First-principles data

With transition-state theory on HSE06-D3(BJ)//r²SCAN+rVV10, we obtain for the reaction H* + H* → H2(g) (recombinative desorption) at two neighbouring top atoms (Ge-H and Sn-H) on H-passivated Ge(111) (surface cell area 1.25 nm²) (remark: r2SCAN+rVV10 missed its lab check on barriers) a lg(k/s⁻¹) at 300 °C of -0.3, a lg(k/s⁻¹) at 400 °C of 1.7 and a lg(k/s⁻¹) at 500 °C of 3.2.

With rev-vdW-DF2, we obtain for an ordered monolayer of the amine C4H11N (R-NH2 → RNH2*, R = butyl) on pristine (010) surface of β-Ga2O3 (packing density 2.91 molecules/nm², 2 per supercell) (remark: includes a rearrangement of the surface) a count of tail torsion angles in the gauche state of 0 per cell, a mean molecule–substrate bond count of 1 per molecule and a mean N_ads–Ga_surf bond length of 2.04 Å.

With LAK on r²SCAN geometries, we obtain for diamond:Sb (Fd-3m host, 1.56% Sb occupancy of the C sites, 2.8×10²¹ dopants per cm³) (neutral dopants in a periodic supercell, undoped r2SCAN lattice parameters, without SOC) (remark: not checked against measurements) a VBM energy of the doped crystal relative to the pristine VBM, after alignment at the host cores of 0.169 eV, a VBM spectral weight of 88 %, a Sb character at the top of the valence band of 8.0 %, a change in CBM energy due to doping, with the host atom cores as reference of -0.197 eV, a spectral weight PKm(k) of the conduction band edge state of 94 % and a projection of the CBM state onto Sb of 10 %.

With PBE0-D3(BJ)/SMD//B3LYP-D4 with no outer waters and a literature proton hydration energy, we obtain for the dissociation of [Sr(C4H5O6)(H2O)7]⁺ into [Sr(C4H4O6)(H2O)6], H2O and H⁺ in water (ligand, in any protonation state: L-tartrate) (remark: the same calculation in ωB97M-V/SMD missed its lab check; the method's mean absolute error on like measurements is 4.1 log units) a pKa value at 25 °C of 4.9.